First-principles data

According to PBEsol, a neutral Li interstitial in LiPF6 (space group R-3) (under +3% of biaxial strain in the (0001) plane (on the ordered crystal's own axes), 32-atom cell) has a net spin moment of the cell of 1 μB and a largest spin moment on one atom of 0.334 μB.
At the r2SCAN level, Zr substituting for Y in YScF6 (space group Fm-3m) (1 in 4) shows a net spin moment of the cell of 1 μB and a largest spin moment on one atom of 0.561 μB.
At the PBEsol level, Ga on the Zn site (site 4 of 5) in 15R-ZnS (1 in 20) (remark: doubtful: the moment doesn't fit the electron count, so bands are partly filled on this k-mesh) shows a net spin moment of the cell of 0.702 μB and a largest spin moment on one atom of 0.137 μB.
According to PBEsol, N on the O site (site 3 of 4) in TiO₂(B) (12.5% N) has a net spin moment of the cell of 1 μB and a largest spin moment on one atom of 0.272 μB.
At the PBEsol level, vanadium on the W site (site 1 of 2) in SrCaW₂O₈ (space group I4̄) (1 in 4) shows a net spin moment of the cell of 1 μB and a largest spin moment on one atom of 0.200 μB.
According to LDA, Pb on the In site in ordered In₀.₅Ga₀.₅Se (space group R3m) (1 in 7) (remark: doubtful) has a net spin moment of the cell of 0.440 μB and a largest spin moment on one atom of 0.121 μB.
At the PBEsol level, Bi on the Ti site (site 1 of 2) in ordered Zr₀.₂₅Ti₀.₇₅O₂ (space group Cmmm) (1 in 6) (remark: doubtful) shows a net spin moment of the cell of 0.495 μB and a largest spin moment on one atom of 0.096 μB.
According to PBE, a neutral Al monovacancy (next to 1 As and 3 Sb) in Al₂Ga₂AsPSb₂ (space group Pm) (32-atom cell) (remark: doubtful) has a net spin moment of the cell of 0.246 μB and a largest spin moment on one atom of 0.024 μB.